Computed values

| crystal | space group | theory | average volume per atom [A^3/atom] |
|---|---|---|---|
| triclinic Mo3 S7 | P1, triclinic | r2SCAN+rVV10 | 20 |